Computed values

Calculations on the transition state of the gas-phase addition Nb((CH3)3CN)(N(CH3)2)3 + CH3OH → Nb((CH3)3CNH)(N(CH3)2)3(CH3O) (singlet path) with ωB97X-D3(BJ) yield a magnitude of the imaginary wavenumber of 1378 cm-1, a length of the additional Nb-H bond between the two reactants of 2.15 Å, a Mayer bond order of the extra niobium–hydrogen bond connecting the two reactant fragments of 0.14 and a Hirshfeld charge of the first reactant fragment of 0.15 e. With ωB97X-D3(BJ), we obtain for the gas-phase TS for protolytic formation of SiBrCl3 from SiBr2Cl2 and HCl with release of HBr (reaction path with 2S+1 = 1) a magnitude of the imaginary wavenumber of 409 cm-1 and a Hirshfeld charge of the first reactant fragment of -0.17 e. Calculations on the transition state of the gas-phase reaction HfCp2Cl2 + Si(NH2)4 → Hf(NH2)Cp2Cl + SiCl(NH2)3 (singlet path; second reactant: a molecular model of an amino group; surface modeled: silicon nitride) with ωB97X-D3(BJ) yield a magnitude of the imaginary wavenumber of 98 cm-1 and a Hirshfeld charge of the first reactant fragment of 0.10 e. With ωB97X-D3(BJ), we obtain for the transition state of the gas-phase ligand exchange Rh(C2H4)2(acac) + Si2H6 → RhH(C2H4)2 + CH3C(O)CHC(CH3)OSiH2SiH3 (singlet path; acac: acetylacetonate) a magnitude of the imaginary wavenumber of 113 cm-1, a length of the additional Rh-Si bond between the two reactants of 2.78 Å, a Mayer bond order of the extra rhodium–silicon bond connecting the two reactant fragments of 0.21 and a Hirshfeld charge of the first reactant fragment of 0.18 e. Calculations on the transition state of the gas-phase ligand exchange Cu(acac)2 + SiCl4 → Cu(acac)Cl + SiCl3OC(CH3)(CHC(CH3)(O)) (doublet path, step 1 of 2; acac: acetylacetonate) with ωB97X-D3(BJ) yield a magnitude of the imaginary wavenumber of 48 cm-1, a Hirshfeld charge of the first reactant fragment of 0.25 e and an α minus β electron population on the first reactant's atoms of 0.94. With ωB97X-D3(BJ), we obtain for the gas-phase TS for protolytic formation of Nb(CH3)2Cl2I from Nb(CH3)3Cl2 and HI with release of CH4 (reaction path with 2S+1 = 1) a magnitude of the imaginary wavenumber of 386 cm-1, a length of the additional Nb-H bond between the two reactants of 2.16 Å, a Mayer bond order of the extra niobium–hydrogen bond connecting the two reactant fragments of 0.13 and a Hirshfeld charge of the first reactant fragment of 0.05 e. Calculations on the transition state of the gas-phase silylation ReF6 + Si2Cl6 → Re(SiCl3)F5 + SiCl3F (doublet path) with ωB97X-D3(BJ) yield a magnitude of the imaginary wavenumber of 310 cm-1, a length of the additional Re-Cl bond between the two reactants of 2.58 Å, a Mayer bond order of the extra rhenium–chlorine bond connecting the two reactant fragments of 0.53, a Hirshfeld charge of the first reactant fragment of -0.03 e and an α minus β electron population on the first reactant's atoms of 0.73. With ωB97X-D3(BJ), we obtain for the gas-phase TS for protolytic formation of W(CH3O)2Cl3 from W(CH3O)Cl4 and CH3OH with release of HCl (reaction path with spin multiplicity 2) a magnitude of the imaginary wavenumber of 599 cm-1, a Hirshfeld charge of the first reactant fragment of -0.07 e and an α minus β electron population on the first reactant's atoms of 0.99. Calculations on the gas-phase Pt(CH3)2(CO) + CH3CH2I → Pt(C2H5)(CH3)2I(CO) oxidative addition transition state (reaction path with 2S+1 = 1) with ωB97X-D3(BJ) yield a magnitude of the imaginary wavenumber of 294 cm-1 and a Hirshfeld charge of the first reactant fragment of -0.07 e. With ωB97X-D3(BJ), we obtain for the transition state of the gas-phase ligand exchange SiH(CH3)3 + SiH3N(CH3)2 → SiH(CH3)2(N(CH3)2) + SiH3CH3 (reaction path with 2S+1 = 1) a magnitude of the imaginary wavenumber of 266 cm-1 and a Hirshfeld charge of the first reactant fragment of -0.15 e. With ωB97X-D3(BJ), we obtain for the transition state of the gas-phase protolysis GeCl3NH2 + NH3 → GeCl2(NH2)2 + HCl (singlet path) a magnitude of the imaginary wavenumber of 92 cm-1 and a Hirshfeld charge of the first reactant fragment of -0.29 e. Calculations on the transition state in the aqueous cleavage of the Ti-O bond of Ti(OH)3-OSi(OH)3 (a cluster model of a silicate of Ti) by acid hydrolysis with H3O⁺ (3 further explicit waters, etchant at 1 mol/L, hydrolysis; at this point: Ti-O breaks) with B3LYP-D4/C-PCM yield a magnitude of the imaginary wavenumber of 69 cm-1. Calculations on the gas-phase CuI + H2O → CuH(OH)I oxidative addition transition state (on the triplet surface) with ωB97X-D3(BJ) yield a magnitude of the imaginary wavenumber of 1191 cm-1, a Hirshfeld charge of the first reactant fragment of 0.19 e and an α minus β electron population on the first reactant's atoms of 1.21. Calculations on the activated complex in the gas-phase protolytic reaction Ga(CH3)3 + CH3CH(CH3)OH → Ga(CH3CH(CH3)O)(CH3)2 + CH4 (reaction path with 2S+1 = 1) with ωB97X-D3(BJ) yield a magnitude of the imaginary wavenumber of 1385 cm-1, a length of the additional Ga-H bond between the two reactants of 1.86 Å, a Mayer bond order of the extra gallium–hydrogen bond connecting the two reactant fragments of 0.12 and a Hirshfeld charge of the first reactant fragment of 0.04 e. With ωB97X-D3(BJ), we obtain for the first-order saddle point along the gas-phase silylation pathway from ZrF4 + SiHCl3 to Zr(SiCl3)F3 + HF (spin multiplicity 1, reaction step 1/2) a magnitude of the imaginary wavenumber of 381 cm-1, a length of the additional Zr-Cl bond between the two reactants of 2.72 Å and a Hirshfeld charge of the first reactant fragment of -0.14 e. Calculations on the transition structure for formation of RhClF5 and BCl2F via gas-phase ligand exchange of RhF6 with BCl3 (quartet PES) with ωB97X-D3(BJ) yield a magnitude of the imaginary wavenumber of 96 cm-1, a Hirshfeld charge of the first reactant fragment of -0.25 e and an α minus β electron population on the first reactant's atoms of 2.00. With ωB97X-D3(BJ), we obtain for the transition structure for formation of SnH3Cl and BH2Cl via gas-phase ligand exchange of SnH2Cl2 with BH3 (reaction path with 2S+1 = 1) a magnitude of the imaginary wavenumber of 119 cm-1, a length of the additional Sn-B bond between the two reactants of 2.73 Å, a Mayer bond order of the extra tin–boron bond connecting the two reactant fragments of 0.16 and a Hirshfeld charge of the first reactant fragment of 0.21 e. With ωB97X-D3(BJ), we obtain for the gas-phase RhH(CO)3 + HBr → RhH2Br(CO)3 oxidative addition transition state (reaction path with 2S+1 = 1) a magnitude of the imaginary wavenumber of 376 cm-1 and a Hirshfeld charge of the first reactant fragment of 0.12 e. With ωB97X-D3(BJ), we obtain for the transition state of the gas-phase protolysis Si(CH3)2(N(CH3)2)(OCH3) + CH3OH → Si(CH3)(N(CH3)2)(OCH3)2 + CH4 (reaction path with 2S+1 = 1) a magnitude of the imaginary wavenumber of 921 cm-1 and a Hirshfeld charge of the first reactant fragment of -0.13 e. With ωB97X-V, we obtain for the transition structure for formation of WH2(O)F2 and SiH3F via gas-phase ligand exchange of WH(O)F3 with SiH4 (reaction path with 2S+1 = 1) a magnitude of the imaginary wavenumber of 189 cm-1, a length of the additional W-Si bond between the two reactants of 3.00 Å, a Mayer bond order of the extra tungsten–silicon bond connecting the two reactant fragments of 0.22 and a Hirshfeld charge of the first reactant fragment of -0.07 e. Calculations on the TS for the gas-phase reaction of WCl5 with SiH3OH to give W(OSiH3)Cl4 and HCl (doublet path; second reactant: a molecular model of a lone silanol, in its smallest model; surface modeled: silica) with ωB97X-D3(BJ) yield a magnitude of the imaginary wavenumber of 961 cm-1, a Hirshfeld charge of the first reactant fragment of -0.04 e and an α minus β electron population on the first reactant's atoms of 0.99. With ωB97X-D3(BJ), we obtain for the transition state of the gas-phase abstraction Co(tmeda)Cl2 + NH2 → Co(CH3N(CH2)CH2CH2N(CH3)CH3)Cl2 + NH3 (triplet path; tmeda: tetramethylethylenediamine) a magnitude of the imaginary wavenumber of 1911 cm-1, a length of the additional Co-N bond between the two reactants of 1.91 Å, a Mayer bond order of the extra cobalt–nitrogen bond connecting the two reactant fragments of 0.67, a Hirshfeld charge of the first reactant fragment of -0.08 e and an α minus β electron population on the first reactant's atoms of 1.57. Calculations on the transition structure for formation of ZrClF3 and BCl2F via gas-phase ligand exchange of ZrF4 with BCl3 (spin multiplicity 1, reaction step 1/2) with ωB97X-D3(BJ) yield a magnitude of the imaginary wavenumber of 165 cm-1 and a Hirshfeld charge of the first reactant fragment of -0.08 e. With ωB97X-D3(BJ), we obtain for the gas-phase TS for protolytic formation of Ga(NH2)3 from Ga(CH3)(NH2)2 and NH3 with release of CH4 (reaction path with 2S+1 = 1) a magnitude of the imaginary wavenumber of 1582 cm-1, a length of the additional Ga-H bond between the two reactants of 1.89 Å, a Mayer bond order of the extra gallium–hydrogen bond connecting the two reactant fragments of 0.14 and a Hirshfeld charge of the first reactant fragment of -0.03 e.